Computed values

r²SCAN run on orthorhombic NiSi [Pnma, no. 62], complex of two aluminum atoms replacing two silicon atoms, MnP-type structure, 96-site supercell, pair separation 3.28 Å, lattice-site separation 3.33 Å, 2 shared host neighbors (remark: not checked against measurements) finished: binding energy of the complex (positive if association is favoured) = -0.013 eV
RPBE on rescaled r²SCAN geometries run on hexagonal Ru [P6_3/mmc, no. 194], substitutional-interstitial W-O pair (W on the Ru site), pair at 1.90 Å in a cell of 96 lattice sites, no bridging host atoms, 3 Ru in the first shell of O (remark: not checked against measurements; the interaction reaches far, so further shells and periodic images may matter) finished: binding energy of the complex (positive if association is favoured) = 0.204 eV
r²SCAN+rVV10 run on one Na atom on free-standing monolayer 1H-MoS2 with one S vacancy in the top face, under 6% biaxial tensile strain (remark: this method missed its lab check) finished: binding strength at the deepest site, measured from the isolated atom (positive if bound) = 2.80 eV, transition-state energy relative to the isolated atom, for passage through the sheet = 0.65 eV, formation energy at the most stable site, referenced to bulk Na = -1.66 eV, ΔETS for passing through the sheet (ref. bulk Na) = 1.79 eV, ΔE_min (ref. adatom on pristine sheet) = -0.38 eV, ΔETS for passing through the sheet (ref. adatom on pristine sheet) = 3.07 eV
HSE06+rVV10 on r²SCAN+rVV10 geometries run on single Cs atom on freestanding monolayer 1H-MoSe2 with a V_Mo defect (remark: the same calculation in r2SCAN+rVV10 missed its lab check) finished: binding strength at the deepest site, measured from the isolated atom (positive if bound) = 3.32 eV, transition-state energy relative to the isolated atom, for passage through the sheet = 0.95 eV, ΔE_min (ref. adatom on pristine sheet) = -1.51 eV, ΔETS for passing through the sheet (ref. adatom on pristine sheet) = 2.77 eV
RPBE on rescaled r²SCAN geometries run on cubic Cu [Fm-3m, no. 225], Mn_Cu–Si_Cu defect pair, supercell of 108 sites, pair distance 2.60 Å, ideal sites 2.53 Å apart, 4 shared host neighbours (remark: the same calculation in r2SCAN missed its lab check on indium's pairs in Cu and Ag) finished: binding energy of the complex (positive if association is favoured) = 0.042 eV
r²SCAN+rVV10 run on Sc adatom on a free-standing 1H-MoTe2 monolayer containing a single top-layer Te vacancy (remark: this method missed its lab check) finished: binding strength at the deepest site, measured from the isolated atom (positive if bound) = 5.40 eV, transition-state energy relative to the isolated atom, for passage through the sheet = -2.01 eV, formation energy at the most stable site, referenced to bulk Sc = -1.20 eV, ΔETS for passing through the sheet (ref. bulk Sc) = 2.18 eV, ΔE_min (ref. adatom on pristine sheet) = -3.55 eV, ΔETS for passing through the sheet (ref. adatom on pristine sheet) = -0.16 eV
RPBE on r²SCAN+rVV10 geometries run on In adatom on freestanding pristine h-BN monolayer, biaxially stretched by 4% (remark: the same calculation in r2SCAN+rVV10 missed its lab check) finished: binding strength at the deepest site, measured from the isolated atom (positive if bound) = -0.09 eV, transition-state energy relative to the isolated atom, for passage through the sheet = 8.27 eV
HSE06+rVV10 on r²SCAN+rVV10 geometries run on Sn adatom on a free-standing 1H-WSe2 monolayer with two neighbouring V_Se2 column vacancies, top and bottom Se missing in each (remark: the same calculation in r2SCAN+rVV10 missed its lab check) finished: binding strength at the deepest site, measured from the isolated atom (positive if bound) = 3.97 eV, transition-state energy relative to the isolated atom, for passage through the sheet = -2.65 eV, ΔE_min (ref. adatom on pristine sheet) = -2.99 eV, ΔETS for passing through the sheet (ref. adatom on pristine sheet) = -1.66 eV
rev-vdW-DF2 on r²SCAN+rVV10 geometries run on single Re atom on S-deficient freestanding monolayer 1T-PtS2, with a closest pair of S atoms removed from the top and bottom surfaces (remark: the same calculation in r2SCAN+rVV10 missed its lab check; the empty opening is metastable; a lower state that displaces an atom of the sheet isn't counted) finished: binding strength at the deepest site, measured from the isolated atom (positive if bound) = 5.71 eV
RPBE on r²SCAN+rVV10 geometries run on single In atom on S-deficient freestanding monolayer 1T-SnS2, with a closest pair of S atoms removed from the top and bottom surfaces (remark: the same calculation in r2SCAN+rVV10 missed its lab check; a lower state that displaces an atom of the sheet isn't counted) finished: binding strength at the deepest site, measured from the isolated atom (positive if bound) = 1.72 eV, ΔE_min (ref. adatom on pristine sheet) = 0.07 eV
RPBE on r²SCAN+rVV10 geometries run on one Cd atom on free-standing pristine monolayer 1T-TiS2 (remark: the same calculation in r2SCAN+rVV10 missed its lab check) finished: binding strength at the deepest site, measured from the isolated atom (positive if bound) = -0.13 eV, transition-state energy relative to the isolated atom, for passage through the sheet = 3.27 eV
RPBE on r²SCAN+rVV10 geometries run on single Hf atom on S-deficient freestanding monolayer 1T-HfS2, with a closest pair of S atoms removed from the top and bottom surfaces (remark: the same calculation in r2SCAN+rVV10 missed its lab check; a site away from the opening is lower) finished: binding strength at the deepest site, measured from the isolated atom (positive if bound) = 4.81 eV, ΔE_min (ref. adatom on pristine sheet) = -0.62 eV
r²SCAN run on cubic Co [Fm-3m, no. 225], pair of nitrogen interstitials, supercell: 108 sites, separation: 2.61 Å, shared host neighbors: 2, Co neighbors of each N: 6 (remark: not checked against measurements; r2SCAN overstates cobalt's moment) finished: binding energy of the complex (positive if association is favoured) = -0.012 eV
r²SCAN run on cubic Mo [Im-3m, no. 229], pair of oxygen interstitials, supercell: 108 sites, separation: 2.30 Å, shared host neighbors: 2, Mo neighbors of each O: 4 (remark: not checked against measurements; the interaction reaches far, so further shells and periodic images may matter) finished: binding energy of the complex (positive if association is favoured) = 0.944 eV
r²SCAN run on RuAl [Pm-3m], Mn-Mn pair (Mn on Al's site), CsCl type structure, 108-site supercell, 5.18 Å apart, on lattice sites 5.17 Å apart, sharing 1 host neighbour, parallel moments (remark: not checked against measurements; the lone Mn would take another site where the host is poor in Ru) finished: binding energy of the complex (positive if association is favoured) = -0.005 eV
RPBE on r²SCAN+rVV10 geometries run on V adatom on free-standing O-doped 1H-WSe2 monolayer (one upper-face Se replaced by O) (remark: the same calculation in r2SCAN+rVV10 missed its lab check; a lower state that displaces an atom of the sheet isn't counted) finished: binding strength at the deepest site, measured from the isolated atom (positive if bound) = 1.55 eV, ΔE_min (ref. adatom on pristine sheet) = -0.39 eV
RPBE on rescaled r²SCAN geometries run on Ir [Fm-3m], Ru-O pair (Ru on Ir's site and O off-centre on a vacant Ir site), 108-site supercell (remark: the same calculation in r2SCAN missed its lab check on indium's pairs in Cu and Ag; may include binding to the vacancy beside O) finished: E_bind for the most energetically favourable geometry found (positive if bound) = 0.217 eV
rev-vdW-DF2 on r²SCAN+rVV10 geometries run on Zr adatom on a free-standing 1H-WS2 monolayer with a nearest-neighbour S divacancy in the top layer (remark: the same calculation in r2SCAN+rVV10 missed its lab check) finished: binding strength at the deepest site, measured from the isolated atom (positive if bound) = 6.68 eV, transition-state energy relative to the isolated atom, for passage through the sheet = -1.94 eV, ΔE_min (ref. adatom on pristine sheet) = -4.18 eV, ΔETS for passing through the sheet (ref. adatom on pristine sheet) = 0.56 eV
HSE06+rVV10 on r²SCAN+rVV10 geometries run on one Y atom on free-standing pristine monolayer InSe (remark: the same calculation in r2SCAN+rVV10 missed its lab check; a lower state that displaces an atom of the sheet isn't counted) finished: binding strength at the deepest site, measured from the isolated atom (positive if bound) = 3.47 eV
rev-vdW-DF2 on r²SCAN+rVV10 geometries run on one Sc atom on a substrate-free GaS single layer with an isolated S vacancy in the uppermost S plane (remark: the same calculation in r2SCAN+rVV10 missed its lab check; a lower state that displaces an atom of the sheet isn't counted) finished: binding strength at the deepest site, measured from the isolated atom (positive if bound) = 3.63 eV, ΔE_min (ref. adatom on pristine sheet) = -2.24 eV
r²SCAN+rVV10 run on one tantalum atom on free-standing monolayer 1H-MoSe2 with a vacancy of one molybdenum and three of its selenium neighbours (cut from the upper face) (remark: this method missed its lab check) finished: binding strength at the deepest site, measured from the isolated atom (positive if bound) = 9.38 eV, transition-state energy relative to the isolated atom, for passage through the sheet = -8.10 eV, formation energy at the most stable site, referenced to bulk Ta = -1.07 eV, ΔETS for passing through the sheet (ref. bulk Ta) = 0.20 eV, ΔE_min (ref. adatom on pristine sheet) = -6.87 eV, ΔETS for passing through the sheet (ref. adatom on pristine sheet) = -5.59 eV
RPBE on rescaled r²SCAN geometries run on cubic Al [Fm-3m, no. 225], substitutional-interstitial Ru-H pair (Ru on the Al site), supercell of 108 sites, pair distance 1.68 Å, 4 shared host neighbours, H with 5 neighbouring Al (remark: not checked against measurements) finished: binding energy of the complex (positive if association is favoured) = -0.041 eV
RPBE-D3(0) on r²SCAN+rVV10 geometries run on one Br atom on free-standing graphene with a divacancy (remark: barely checked against measurements) finished: energy released on binding the free atom at its most stable site = 0.96 eV, energy relative to ½ Br2, at its deepest site = 0.16 eV, relative stability vs an adatom on the pristine sheet at the deepest site (negative = more stable) = -0.16 eV
r²SCAN+rVV10 run on one Al atom on free-standing monolayer 1H-MoS2 with two neighbouring empty S columns (remark: this method missed its lab check; at its deepest site the atom has taken the place of one Mo, which it pushed off) finished: binding strength at the deepest site, measured from the isolated atom (positive if bound) = 3.31 eV, formation energy at the most stable site, referenced to bulk Al = 0.42 eV, ΔE_min (ref. adatom on pristine sheet) = -1.74 eV
rev-vdW-DF2 on r²SCAN+rVV10 geometries run on one cesium atom on free-standing monolayer 1H-WS2 with a vacancy of one tungsten and three of its sulfur neighbours (cut from the upper face) (remark: the same calculation in r2SCAN+rVV10 missed its lab check) finished: binding strength at the deepest site, measured from the isolated atom (positive if bound) = 2.87 eV, transition-state energy relative to the isolated atom, for passage through the sheet = 2.30 eV, ΔE_min (ref. adatom on pristine sheet) = -1.49 eV, ΔETS for passing through the sheet (ref. adatom on pristine sheet) = 3.68 eV
RPBE on rescaled r²SCAN geometries run on tetragonal CuAl2 [I4/mcm, no. 140], substitutional-interstitial Ru-N pair (Ru on the Cu site), θ-phase, 96 lattice sites per supercell, pair distance 5.71 Å, sharing no host neighbours, N sitting next to 4 Al atoms (remark: not checked against measurements; may not be converged with the k-mesh) finished: binding energy of the complex (positive if association is favoured) = 0.017 eV
r²SCAN+rVV10 run on Cd single atom + V_Te(top) + V_Te(bottom), same column, in free-standing 1H-MoTe2 monolayer (remark: this method missed its lab check; at its deepest site the atom has taken the place of one Mo, which it pushed off) finished: binding strength at the deepest site, measured from the isolated atom (positive if bound) = 0.83 eV, formation energy at the most stable site, referenced to bulk Cd = 0.50 eV, ΔE_min (ref. adatom on pristine sheet) = -0.58 eV
RPBE-D3(0) on r²SCAN+rVV10 geometries run on one B atom on free-standing monolayer 1H-MoS2 with O in place of one S of the upper face (remark: barely checked against measurements; a lower state that displaces an atom of the sheet isn't counted) finished: energy released on binding the free atom at its most stable site = 2.98 eV, relative stability vs an adatom on the pristine sheet at the deepest site (negative = more stable) = -0.23 eV
HSE06+rVV10 on r²SCAN+rVV10 geometries run on one Sr atom on free-standing monolayer 1T-PtSe2 with one Se vacancy in the upper face (remark: the same calculation in r2SCAN+rVV10 missed its lab check) finished: binding strength at the deepest site, measured from the isolated atom (positive if bound) = 4.44 eV, transition-state energy relative to the isolated atom, for passage through the sheet = -1.47 eV, ΔE_min (ref. adatom on pristine sheet) = -1.78 eV, ΔETS for passing through the sheet (ref. adatom on pristine sheet) = 1.19 eV
r²SCAN+rVV10 run on Pb adatom on a free-standing 1H-WSe2 monolayer with a nearest-neighbour Se divacancy in the top layer (remark: this method missed its lab check) finished: binding strength at the deepest site, measured from the isolated atom (positive if bound) = 3.07 eV, transition-state energy relative to the isolated atom, for passage through the sheet = 2.88 eV, formation energy at the most stable site, referenced to bulk Pb = 0.03 eV, ΔETS for passing through the sheet (ref. bulk Pb) = 5.98 eV, ΔE_min (ref. adatom on pristine sheet) = -2.15 eV, ΔETS for passing through the sheet (ref. adatom on pristine sheet) = 3.80 eV
RPBE on r²SCAN+rVV10 geometries run on one Re atom on free-standing monolayer 1T-ZrS2 with two S vacancies, one in each face and as close as they can be (remark: the same calculation in r2SCAN+rVV10 missed its lab check; includes a lasting relaxation of the sheet; the empty opening is metastable) finished: binding strength at the deepest site, measured from the isolated atom (positive if bound) = 4.80 eV, transition-state energy relative to the isolated atom, for passage through the sheet = -3.51 eV, ΔE_min (ref. adatom on pristine sheet) = -0.95 eV, ΔETS for passing through the sheet (ref. adatom on pristine sheet) = 0.35 eV
RPBE on rescaled r²SCAN geometries run on cubic NiAl [Pm-3m, no. 221], Mn_Al–O_Ni pair with O off-center, CsCl-type, supercell with 108 lattice sites, 2.11 Å apart after relaxation, sites 2.48 Å apart in the perfect lattice, 3 host neighbours in common, O next to 3 Al and 1 Ni atoms (remark: not checked against measurements; may include binding to the vacancy beside O) finished: binding energy of the complex (positive if association is favoured) = 0.100 eV